First-principles data

Task: estimate the HSE06 at r2SCAN's lattice result for C on O's site next to N on O's site in bixbyite In2O3 (Ia-3) (charge +3, C1 symmetry).
Answer: bond length C-N (at the defect) 1.288 Å

Task: estimate the LAK on r2SCAN geometries result for an In atom (bonded to 5 O at 2.07 to 2.21 Å) in amorphous InGaZnO₄ generated with a cooling rate of 3 K/ps (pristine structure from quench run 3) (remark: such values missed their lab check, which had only other elements; a learned potential made the glass).
Answer: quadrupole coupling C_Q of ¹¹⁵In 215 MHz

Task: estimate the HSE06//r2SCAN+rVV10 result for the reaction N(g) → N(surface) on N/Ge(100), coverage 1.6 N nm⁻², adsorbed on the clean p(2×2) buckled-dimer reconstruction (periodic surface cell, 1.28 nm² in area) (remark: r2SCAN+rVV10 missed its lab check on metals; a rebuilt layer, which a real surface needn't reach).
Answer: mean reaction energy (from zero up to this coverage) -4.47 eV

Q: What does r2SCAN+rVV10 give for tetrakis(dimethylamido)hafnium adsorbed on a full inhibitor layer of 3-hexyne (bound by hexyne → C6H9* + ½ H2; 3.4 per nm²) on bare (0001) face of cobalt (1.47 nm² of surface per supercell)?
A: The shortest distance from the molecule's Hf to an inhibitor's H is 3.43 Å, the height of the precursor's Hf above the undisturbed layer's top heavy atom is 3.2 Å and the net Bader charge of the adsorbed molecule is 0.01 e.

Q: What does r2SCAN+rVV10 give for one Ir atom on suspended single-layer 1H-MoSe₂ with two adjacent Se2 double vacancies, each an empty column (relaxed adsorption geometry) (remark: this method missed its lab check)?
A: The distance from the sheet's mid-plane is 1.25 Å.

Task: estimate the r2SCAN result for F_i in a-Ga-Zn-O (Ga:Zn = 2:1) (charge state -1, fluoride ion, F–Ga bond lengths 1.98 and 2.04 Å) (remark: a learned potential made the glass).
Answer: highest harmonic wavenumber of the defect's atoms, with the host held 418 cm-1 and Bader charge of that F -0.81 e

Task: estimate the PBE0-D3(BJ)//ωB97X-D3(BJ) result for the metathesis reaction Rh(CH₂CHCH₂)(CO)₂ + Si₂H₆ → RhH(CO)₂ + CH₂CHCH₂SiH₂SiH₃ in the gas phase (remark: not checked against measurements; a lower saddle may exist).
Answer: transition-state enthalpy at 298 K (relative to the separated reactants, singlet path, step 2 of 2) 40.6 kJ/mol

Task: estimate the LAK result for YHg (Pm-3m, #221) (r2SCAN-optimized geometry).
Answer: product ρλ of resistivity and mean free path (constant mean free path) 12.5 ×10⁻¹⁶ Ω m²

Task: estimate the r2SCAN result for a Mn_La center in hexagonal La₂O₃ (overall spin moment 3 μB when the defect charge is +1, 4 μB when it is 0, metastable arrangement when it is 0) (remark: one charge is never the lowest (negative U); such energies were too low in their lab check).
Answer: vertical emission energy if radiative (electron capture at charge +1) 1.31 eV and vertical photoionization energy (electron release from charge 0) 4.03 eV

Task: estimate the one-shot HSE06 on r2SCAN+rVV10 orbitals and geometries result for a free-standing HfO₂ slab (parent phase: tetragonal P42/nmc, orientation: (101), cation layers: 5) (planes indexed in a 3.6 × 3.6 × 5.2 Å lattice, strained by -1.5% along both in-plane axes, bare surfaces) (remark: not checked against measurements; the k-mesh can miss a band edge).
Answer: ionisation energy (mean of both faces) 8.07 eV, electron affinity (mean of both faces) 2.06 eV and theoretical band gap (counting any surface states) 6.01 eV

Task: estimate the r2SCAN with spin–orbit coupling + Boltzmann transport with a constant relaxation time result for W₂NiB₂ (Immm, #71) (structure optimized with r2SCAN, axes chosen so that c > b > a) (remark: the same calculation in r2SCAN missed its lab check on Hall coefficients for a constant mean free path).
Answer: ordinary weak-field Hall coefficient at 295 K (negative if electron-like) (field along a) -12.7 ×10⁻¹⁰ m³/C, ordinary weak-field Hall coefficient at 295 K (negative if electron-like) (field along b) -10.4 ×10⁻¹⁰ m³/C, ordinary weak-field Hall coefficient at 295 K (negative if electron-like) (field along c) 9.69 ×10⁻¹⁰ m³/C and ordinary weak-field Hall coefficient at 295 K (negative if electron-like) (averaged over directions) -4.46 ×10⁻¹⁰ m³/C

Task: estimate the r2SCAN+rVV10//rev-vdW-DF2 result for an adlayer of CH on Si-terminated NiSi2(111) (1.15 nm² cell) (remark: not checked against measurements; the surface itself rearranges; lies above a mixture of thinner and denser layers in rev-vdW-DF2).
Answer: mean formation energy per adsorbate (3.5 per nm², against CH4(g) and H2(g)) 1.89 eV

Task: estimate the r2SCAN ΔSCF on r2SCAN+rVV10 geometries result for a Cl atom (bonded to Si of the surface) of the adsorbed product of the step HfCl4 → HfCl3* + Cl* on adsorbate-free Si(100) with buckled Si-Si dimers in a p(2×2) arrangement (areal coverage of 0.85 per square nanometer) (remark: its lab check passed, but had no case like this; the product may have lower forms).
Answer: core-level Cl 2p3/2 binding energy (from the vacuum level of the adsorbate-free surface, calibrated to one measured line) 204.03 eV

Task: estimate the rev-vdW-DF2 result for (Cl_S–V_S) pair, both in one S plane, in free-standing trigonal-prismatic (2H) monolayer WS₂ (remark: not checked against measurements).
Answer: binding energy (positive if they attract) (between neutral defects) 0.51 eV

Q: What does r2SCAN+rVV10 give for free-standing rs-MgO(210) (bulk space group Fm-3m, thickness of 16 cation layers) (2×1 in-plane cell, uptake of 4 H₂O per face per 39 Å²) (remark: not checked against measurements; sensitive to the arrangement of H)?
A: The magnitude of the difference between its faces' vacuum levels is 0.00 eV and the change in ionisation energy from the bare film (from the bulk band edge, mean of both faces) is -1.48 eV.

Task: estimate the r2SCAN+rVV10 result for Nb(NMe2)5 adsorbed on α-cristobalite SiO2(101) with 4.9 single silanols per nm² (adsorbed as the whole molecule, 0.61 per square nanometre) (remark: this method missed its lab check).
Answer: adsorption energy (negative if bound) -0.94 eV